First-principles data

Compound	Case	Method	Remark	Result
clean rutile-type SnO2(110)	etch step *SnF2 + HF(g) → *SnF2-F + H (on 1 O) (HF splitting its H-F bond; once the site has reacted with 2 HF), lateral cell size: 1.29 nm²	r2SCAN+rVV10	sensitive to the slab's thickness	slab HOMO energy vs. vacuum before the reaction step -7.86 eV; vacuum-aligned LUMO level of the starting slab -6.43 eV; E_HOMO of the reacted slab (E_vac = 0, any gas product removed) -7.77 eV; lowest unoccupied orbital energy ε_LUMO of the slab relative to E_vac (post-step, any volatile product removed) -6.55 eV
clean Si(001)-2×1, strained by −1.5% in its plane	neutral As atom on Si's site, computational cell spanning 2.29 nm^2	r2SCAN+rVV10	a carrier lies partly on the slab's underside; its k-points omit Γ, so the gap may be too wide	highest occupied level of the slab (with As in the third atomic layer (between the dimer rows), relative to vacuum) -4.83 eV; lowest unoccupied level of the slab (with As in the third atomic layer (between the dimer rows), relative to vacuum) -4.66 eV; highest occupied level of the slab (with As in the third atomic layer (under a dimer row), relative to vacuum) -4.87 eV; lowest unoccupied level of the slab (with As in the third atomic layer (under a dimer row), relative to vacuum) -4.65 eV
hydroxylated monoclinic HfO2(-111), with 2.3 terminal OH and 2.3 bridging OH per nm²	reaction O-SiH(NMe2)2* + H2O → O-SiH(NMe2)(OH)* + HNMe2 (co-reactant's ligand exchange; following O-H* + SiH(NMe2)3 → O-SiH(NMe2)2* + HNMe2; the grafted Si is bonded to one O of the surface), 1.31 nm² cell	r2SCAN+rVV10	-	post-reaction HOMO level of the slab relative to E_vac (any gaseous by-product removed) -6.40 eV; lowest unoccupied eigenvalue of the final-state slab (E_vac = 0, any gas-phase product removed) -1.92 eV; change in slab dipole per cell along the outward normal from before to after the step, once any volatile product has left -0.20 e Å
clean (010)-oriented β-Ga2O3 surface	etch step *Ga + *OH + HF(g) → *Ga-F + H2O(g) (HF turning OH into H2O; once the site has reacted with 1 HF), lateral cell size: 1.37 nm²	r2SCAN+rVV10	the surface is metastable, as it has a lower form	slab HOMO energy vs. vacuum before the reaction step -6.53 eV; vacuum-aligned LUMO level of the starting slab -4.67 eV; μ⊥(TS) − μ⊥(initial surface) per cell, positive toward the vacuum -0.08 e Å